DFT results

fluorite-type NiSi$_{2}$, Mo$_\text{Ni}$, substitution level 1/16
functional: DFT-LDA
remark: doubtful: it includes the strain energy of another functional's geometry
substitution energy: 1.43 eV